When Sr4Bi3 [I-43d] (r2SCAN structure) is calculated with hybrid DFT (HSE06) (remark: without dispersion, so weakly bound layers or chains may lie too far apart), the ρ₀ × λ, isotropic constant electron mean free path is 40.4 ×10⁻¹⁶ Ω m². When w-Al0.75Sc0.25N with 6.25% Ge and 2.08% compensating vacancies on the cation sublattice (unstressed, disorder represented by a single Al32Sc12Ge3N48 quasirandom cell) is calculated with DFT (r2SCAN) (remark: not checked against measurements), the lattice parameter a is 3.228 angstrom and the c is 5.028 angstrom. We ran HSE06 on r2SCAN geometries on an O atom (bonded to 3 In at 2.03 to 2.18 Å) in amorphous InGaZnO4 of low density (5.53 g/cm³) (defect-free, quenched sample 5) (remark: such values missed their lab check; a learned potential made the glass) and found that its electric quadrupole coupling constant C_Q of the O-17 nucleus is 4.15 MHz. We ran transition-state theory on rev-vdW-DF2//r2SCAN+rVV10 (no better than guessing on published processes) on the initial uptake of tetrakis(dimethylamido)zirconium after the inhibitor bis(dimethylamino)dimethylsilane (100 Pa; a layer with a one-molecule gap in each cell wherever it stays) on bare TiN(100) versus hydroxylated monoclinic ZrO2(-111), with 4.5 bridging OH per nm² (precursor at 10 Pa) (remark: this method missed its lab check on sticking probabilities; first steps on ideal surfaces, not a film's selectivity; this approach missed its lab check on selectivity; uptake on TiN(100) may be too high) and found that its log10(rate on TiN(100) / rate on ZrO2) at 150 °C is 0.4. We ran ωB97M-V//ωB97X-D3(BJ) on the reaction BHBr2(g) + e⁻ → BBr2⁺(g) + H⁻(g) + e⁻ (remark: not checked against measurements) and found that its thermochemical threshold Eth(0 K) is 10.71 eV. When Cl_W in W(100) (site depth 3.1 Å) is calculated with BEEF-vdW on rescaled rev-vdW-DF2 geometries (remark: the same calculation in rev-vdW-DF2 missed its lab check on pure metals), the formation energy of substitutional Cl on the W site relative to HCl(g) − 1/2 H2(g) and W(s) is 5.14 eV and the segregation energy E_seg with respect to the same type of site at a depth of 4.6 Å (negative if this site is favoured) is -0.49 eV. When the reaction Mo((CH3)3CN)2(N(CH3)2)2* → Mo(CH3C(CH2)(CH3)N)((CH3)3CN)(N(CH3)2)2* + H* on Mo(111) is calculated with r2SCAN+rVV10//rev-vdW-DF2 (remark: this method puts whole depositions too far uphill), the ΔEr (each adsorbed species calculated separately) is -0.33 eV. We ran DD-RSH-CAM on chromium replacing indium (Cr(In)) in cubic In3AlAs4 [P-43m] (alloy with an ordered atomic arrangement) (remark: this method missed its lab check on levels) and found that its zero-phonon line for electron capture in charge state 0 is 0.88 eV. When a vacancy of O in cubic Y2O3 [Ia-3] (charge -1, spin 1/2, about C1 symmetry, nucleus: Y with 5 O at 2.28 to 2.30 Å, 4.0 Å from the atom with the most spin) is calculated with PBEsol on HSE06 geometries, the ∫(ρ↑ − ρ↓) dV over the atom's Voronoi cell is 0.117 electrons. We ran r2SCAN on HSE06 geometries on a vacancy of O next to a vacancy of Zn in wurtzite ZnO [P63mc] (charge +1, spin 1/2, about C1 symmetry, nucleus: Zn with 4 O at 1.93 to 2.00 Å, 2.0 Å from the atom with the most spin, the lower in isotropic coupling's size of 2 such) and found that its ⁶⁷Zn electric quadrupole coupling e²qQ/h is 14.0 MHz and its ∫(ρ↑ − ρ↓) dV over the atom's Voronoi cell is 0.010 electrons. We ran HSE06 on r2SCAN geometries on an In atom (with a share of the trapped electrons; neighbours O at 2.09, 2.12 and 2.15 Å; nearest metal Zn at 2.65 Å; 2.56 Å from the defect) at interstitial H (charge -1; as a hydroxyl; nearest metals In at 2.5 Å, In at 2.6 Å, Zn at 2.6 Å, Zn at 2.8 Å and In at 2.9 Å) in In-Ga-Zn oxide (amorphous, 1:1:2 metal atomic ratio) (remark: such values missed their lab check, which had only other elements; a learned potential made the glass; metals trap two of the electrons, and in HSE06 such forms are almost never as stable as charge +1) and found that its nuclear quadrupole interaction constant C_Q(¹¹⁵In) is 285 MHz and its quadrupole asymmetry parameter η is 0.55. We ran r2SCAN+rVV10//rev-vdW-DF2 on an adlayer of acac on Ni-terminated δ-Ni2Si(100) (axes b < a < c) (1.05 nm² cell, acac: acetylacetonate) (remark: not checked against measurements; a forced packing, past saturation) and found that its coverage-dependent average formation energy per adsorbate, θ = 4.8 nm⁻², relative to CH4, H2O and H2 in the gas phase is 5.70 eV. We ran B3LYP-D4/C-PCM with no outer waters on the uncharged aqueous species [MoO2(H3SiO4)(OH)(H2O)2] (distorted octahedral, singlet, ligand bound by 1 O, protonated at O ×3; ligand, in any protonation state: silicate) and found that its bond distance d(O–H) for the H with the most positive atomic charge is 0.969 angstrom, its vibrational zero-point energy is 307.2 kJ mol⁻¹ and its coordination number of molybdenum is 6. We ran DD-r2SCAN on molybdenum replacing hafnium (Mo(Hf)) in monoclinic HfO2 (μ_tot(q = -3) = 1 μB, μ_tot(q = -4) = 0 μB, q = -3 in a metastable atomic configuration) (remark: one charge is never the lowest (negative U)) and found that its (3−/4−) level relative to the valence band maximum is 6.20 eV and its (3−/4−) level's depth below the conduction band minimum is 0.38 eV. We ran B3LYP-D4/C-PCM on the intermediate species in In–O bond rupture through attack of HF2⁻ on In(OH)F(H2O)-OIn(OH)2(H2O) (a molecular model of In2O3) in aqueous medium (3 further explicit waters, etchant at 1 mol/L, a path on which the metal first binds the new group; at this point: with the bond whole and a new group other than water on the metal) and found that its internuclear distance of the scissile In–O bond to the leaving group is 2.195 angstrom. When a Ga atom (neighbours O at 1.84, 1.88, 1.88 and 1.93 Å; nearest metal In at 3.16 Å) in amorphous In-Ga-Zn oxide (In:Ga:Zn = 2:1:1) (defect-free, quenched sample 6) is calculated with r2SCAN ΔSCF (remark: not checked against measurements; a learned potential made the glass), the Ga 2p core-level binding energy shift relative to the Ga average in the defect-free film is 0.16 eV.